Simulation summary

When the CaIrO4(001) surface in P21 (Ca termination above 2 O) is calculated with r2SCAN, the magnetic moment within the atomic spheres of the uppermost O atoms is 0.41 Bohr magnetons and the magnetic moment within the atomic spheres of the uppermost Ir atoms is 0.78 Bohr magnetons.
When a Cd-site vacancy (V(Cd)) in ordered CdTe0.2S0.8 in I-4m2 (Wyck. 4e, frac. coords [0, 0, 0.19]) is calculated with r²SCAN+rVV10 with HSE06 band edges (remark: further charges may be stable), the number of singly occupied orbitals in the 0 charge state is 0.00, the number of singly occupied orbitals in the -1 charge state is 1 and the number of singly occupied orbitals in the -2 charge state is 0.00.
When the V6CoGa(110) surface in Pm-3 (half a plane of CoGa termination above 2 V) is calculated with r2SCAN, the workfunction is 4.3 eV.
When the Ba2TiIrO6(100) surface in Fm-3m (TiIrO4 termination above Ba2O2 and, on the other side, Ba2O2 termination above TiIrO4) is calculated with r2SCAN, the γ_avg is 1.26 J m⁻² and the tensile surface stress averaged over both faces and all in-plane directions is 2.7 N/m.
When the ZnMnSiO4(110) surface in Cmcm (half a plane of Mn termination above 3 O, from the bulk band edges) is calculated with HSE06, the electron affinity is 1.7 eV.
We ran r²SCAN with HSE06 band edges on Si incorporated on the Hf sublattice (Si(Hf)) in ferroelectric orthorhombic hafnia (remark: further charges may be stable) and found that its acceptor ionization energy (0/-) is 4.74 eV, its (0/-) acceptor level below the conduction band is 1.34 eV, its (-/2-) double acceptor level above the valence band is 4.99 eV and its (-/2-) double acceptor level below the conduction band is 1.09 eV.
When Li on Sr's site in beta-Sr2SiO4 in P21/c (site 4e at 0.31 0.16 0.08) is calculated with r²SCAN with HSE06 band edges (remark: further charges may be stable), the zero-phonon line for electron capture in charge state 0 is 4.87 eV, the Franck–Condon shift for electron capture at charge 0 is 1.48 eV, the mean energy of the phonons coupled to electron capture by a center of charge 0 is 62 meV, the S (Huang–Rhys, lower bound) for e⁻ capture at q = 0 is 24.0, the classical electron capture barrier ΔEb (initial charge 0) is 1.95 eV and the luminescence band maximum for radiative capture of an electron by the defect with charge 0 is 3.40 eV.
We ran r2SCAN on the Cu2ZnSiSe2S2(113) surface in Fmm2 (Cu termination above S, from the bulk band edges) and found that its electron affinity is 4.0 eV.
We ran r2SCAN on a neutral Ba vacancy in BaMg2 in P63/mmc (Ba-rich) and found that its formation energy E_f is 1.6 eV.
When the (110) surface of Ba2InNbO6 (barium indium niobate) in Fm-3m (2 O termination above Ba2InNbO2) is calculated with r2SCAN, the out-of-plane displacement of outer oxygen atoms (positive away from the slab centre) is -0.13 Å.
We ran r²SCAN with HSE06 band edges on a Se interstitial (Se(i)) in HgBeSe2 in I-42d (at the chemical potential limit most favorable to the defect) and found that its defect formation energy of the +4 charge state for EF at the valence band edge is 1.94 eV, its defect formation energy of the +3 charge state for EF at the valence band edge is 1.83 eV, its defect formation energy of the +2 charge state for EF at the valence band edge is 1.23 eV, its defect formation energy of the +1 charge state for EF at the valence band edge is 1.64 eV, its defect formation energy of the 0 charge state for EF at the valence band edge is 2.29 eV and its defect formation energy of the -1 charge state for EF at the valence band edge is 4.76 eV.
When Mg migration by the vacancy mechanism in MgZnSe2 in P-4m2 (charge: 2, path: the easiest) is calculated with r²SCAN+rVV10 on a learned potential's paths, the Em is 0.71 eV.
When the La2NiSb(100) surface in Pnma (Sb termination above La and Ni) is calculated with r²SCAN+rVV10, the directionally averaged tensile surface stress is 0.6 N/m.
When an O-site vacancy (V(O)) in alpha-aluminum oxide in R-3c is calculated with r2SCAN, the metastable acceptor ionization energy (0/-) is 7.10 eV and the metastable (-/2-) double acceptor level above the valence band is 7.21 eV.
When La incorporated on the Ba sublattice (La(Ba)) in Ba2DySbO6 in Fm-3m is calculated with r²SCAN with HSE06 band edges (remark: further charges may be stable), the number of singly occupied orbitals in the +1 charge state is 0.00 and the number of singly occupied orbitals in the 0 charge state is 1.
We ran r²SCAN+rVV10 on PbFCl-type EuIF and found that its nearest-neighbour bond length d(Eu–F) is 2.50 Å and its nearest-neighbour bond length d(Eu–I) is 3.35 Å.